Calculated properties

r2SCAN meta-GGA predicts that cubic Mn$_4$Se$_8$Zn in F-43m, No. 216 has a bulk elastic modulus of 51 GPa.
r2SCAN+rVV10 predicts that trigonal AgCl$_6$PdRb in P312, No. 149 has a computed smallest direct gap of 0.79 eV.
r2SCAN+rVV10 gives monoclinic Cl$_2$GaH in C2/c, No. 15 an elastic constant C$_{46}$ of -1.4 GPa.
r2SCAN meta-GGA gives orthorhombic CN$_2$Ti$_3$ in Immm, No. 71 a wavelength at the reflectance minimum of 580 nm and a reflectivity at the dip wavelength of 24 %.
r2SCAN meta-GGA gives orthorhombic NNb$_3$Si in Cmcm, No. 63 (remark: metallic, and in good metals electrons carry most of the heat) a B/G of 1.93, a longitudinal elastic wave velocity (v$_l$) of 7.32 km/s, a sound velocity v$_T$ (shear mode) of 4.05 km/s, a Debye velocity of 4.51 km/s, a Debye temperature θ$_D$ of 556 K and a glass limit of κ$_{lat}$ of 1.5 W m-1 K-1.
r2SCAN meta-GGA predicts that tetragonal ordered Zr$_{0.5}$Ti$_{0.5}$Co in P4/mmm, No. 123 has a Zr-4d N(E$_F$) per eV per Zr atom of 0.78, a Ti-3d N(E$_F$) per eV per Ti atom of 0.67 and a Co-3d N(E$_F$) per eV per Co atom of 0.21.
r2SCAN+rVV10 gives triclinic AgI$_4$MnO$_{12}$ in P-1, No. 2 a nearest-neighbour bond length d(I–O) of 1.80 angstrom, a nearest-neighbour bond length d(Mn–O) of 1.90 angstrom and a nearest-neighbour bond length d(Ag–O) of 2.39 angstrom.
HSE06 hybrid DFT gives cubic F$_8$Pu$_3$ in Pm-3m, No. 221 a computed spin-resolved band gap (one channel) of 8.75 eV.